Q: What does PBE give for LuO8V2Y (space group I-4m2, No. 119) ((001) plane strained biaxially by +2%)?
A: The energy relative to the unstrained cell is 6.782 meV/atom and the mean in-plane stress, positive in tension is 4.135 GPa.

Q: What does PBE+D3(BJ) give for nevskite (BiSe) (space group P-3m1) (+0.5% biaxial strain in the (0001) plane)?
A: The energy relative to the unstrained cell is 0.335 meV/atom and the mean in-plane stress, positive in tension is 0.379 GPa.

Task: estimate the PBEsol result for high quartz (O2Si) (uniaxial strain ∥ [1-100]: -3.6%, transverse dimensions constant).
Answer: energy relative to the unstrained cell 11.45 meV/atom and uniaxial stress, positive in tension -6.855 GPa

Task: estimate the PBE+D3(BJ) result for ILuO (space group P4/nmm, No. 129) ((001) plane strained biaxially by +1%).
Answer: energy relative to the unstrained cell 2.061 meV/atom and mean in-plane stress, positive in tension 1.558 GPa

Task: estimate the r2SCAN result for stannite CdCu2GeSe4 (space group I-42m, No. 121) ((110) plane strained biaxially by -0.75%).
Answer: energy relative to the unstrained cell 1.020 meV/atom and mean in-plane stress, positive in tension -0.854 GPa

Q: What does SevenNet-l3i5 (machine-learned potential) give for perovskite GeMgO3 (space group Pnma, No. 62) (+1% (001) biaxial strain, out-of-plane dimension fixed)?
A: The energy relative to the unstrained cell is 2.623 meV/atom and the mean in-plane stress, positive in tension is 4.291 GPa.

Q: What does MACE-MPA-0 (machine-learned potential) give for AsGa2N (space group P3m1, No. 156) (under uniaxial strain of +2% in the [11-20] direction)?
A: The energy relative to the unstrained cell is 1.507 meV/atom and the uniaxial stress, positive in tension is 1.428 GPa.

Task: estimate the MACE-MPA-0 (machine-learned potential) result for Mn2Ti (space group P6_3/mmc, No. 194) ((0001) plane strained biaxially by -2.4%).
Answer: energy relative to the unstrained cell 14.05 meV/atom and mean in-plane stress, positive in tension -7.788 GPa

Q: What does PET-OMAD-S (machine-learned potential) give for M'-YTaO4 (space group P2/c) (+2.4% biaxial strain in the (010) plane, other dimensions held)?
A: The energy relative to the unstrained cell is 17.63 meV/atom and the mean in-plane stress, positive in tension is 9.195 GPa.

Task: estimate the rSCAN result for KMgSb (space group P4/nmm, No. 129) ((001) plane strained biaxially by -3%).
Answer: energy relative to the unstrained cell 10.88 meV/atom and mean in-plane stress, positive in tension -1.884 GPa

Task: estimate the MACE-MPA-0 (machine-learned potential) result for Ge2PdPt3Si2 (space group Pm, No. 6) (+2.4% (001) biaxial strain, out-of-plane dimension fixed).
Answer: energy relative to the unstrained cell 17.07 meV/atom and mean in-plane stress, positive in tension 6.625 GPa

Task: estimate the optB88-vdW result for a nanosheet of PtTe2 (both in-plane lattice constants changed by +2%).
Answer: energy relative to the unstrained cell 9.463 meV/atom and mean in-plane stress, positive in tension 1.561 N/m

Task: estimate the PBE result for Ba2O6TiZr (space group Pmm2, No. 25) ((001) plane strained biaxially by -0.75%).
Answer: energy relative to the unstrained cell 1.644 meV/atom and mean in-plane stress, positive in tension -2.276 GPa

Task: estimate the PBEsol result for GeSe2Sn (space group R-3m, No. 166) (+1% (0001) biaxial strain, out-of-plane dimension fixed).
Answer: energy relative to the unstrained cell 1.769 meV/atom and mean in-plane stress, positive in tension 1.315 GPa

Q: What does MACE-MPA-0 (machine-learned potential) give for O3SiZn (space group R32, No. 155) (uniaxial strain ∥ [0001]: -3%, transverse dimensions constant)?
A: The energy relative to the unstrained cell is 10.79 meV/atom and the uniaxial stress, positive in tension is -12.74 GPa.

Q: What does rigid-ion Morse (force field) give for Ba3O9Ti2Zr (space group Pmm2, No. 25) (under uniaxial strain of +1% in the [001] direction) (remark: doubtful)?
A: The energy relative to the unstrained cell is 0.893 meV/atom and the uniaxial stress, positive in tension is 2.107 GPa.

Task: estimate the CHGNet 0.3.0 (machine-learned potential) result for Cu2GaInSe4 (space group I-4, No. 82) ((001) plane strained biaxially by +1.5%).
Answer: energy relative to the unstrained cell 0.896 meV/atom and mean in-plane stress, positive in tension 0.438 GPa

Q: What does MACE-MPA-0 (machine-learned potential) give for InSc3N4 (space group P-6m2) (+1.5% shear strain between [11-20] and [0001])?
A: The energy relative to the unstrained cell is 1.011 meV/atom and the shear stress is 1.568 GPa.

Q: What does PET-OMAD-S (machine-learned potential) give for N8Nb2Ti3W3 (space group P3m1, No. 156) (+3% (0001) biaxial strain, out-of-plane dimension fixed)?
A: The energy relative to the unstrained cell is 36.20 meV/atom and the mean in-plane stress, positive in tension is 18.15 GPa.

Q: What does PBE give for GeSi2N4 (space group Cc) (+1% biaxial strain in the (010) plane, other dimensions held)?
A: The energy relative to the unstrained cell is 3.127 meV/atom and the mean in-plane stress, positive in tension is 5.413 GPa.

Task: estimate the PBEsol result for O8Si3Sn (space group C2, No. 5) ((001) plane strained biaxially by -1.5%).
Answer: energy relative to the unstrained cell 1.215 meV/atom and mean in-plane stress, positive in tension -0.467 GPa

Q: What does CHGNet 0.3.0 (machine-learned potential) give for CoNi2Si6 (space group Immm, No. 71) ((001) plane strained biaxially by +2.25%)?
A: The energy relative to the unstrained cell is 4.866 meV/atom and the mean in-plane stress, positive in tension is 2.393 GPa.

Task: estimate the GFN1-xTB (tight binding) result for AlGa3N4 (space group P-43m, No. 215) ((001) plane strained biaxially by +1.6%).
Answer: energy relative to the unstrained cell 2.946 meV/atom and mean in-plane stress, positive in tension 2.285 GPa

Q: What does PET-OMat-S (machine-learned potential) give for O5Ta2 (space group Pmm2, No. 25) (under +2.25% shear between [001] and [100])?
A: The energy relative to the unstrained cell is 1.406 meV/atom and the shear stress is 1.580 GPa.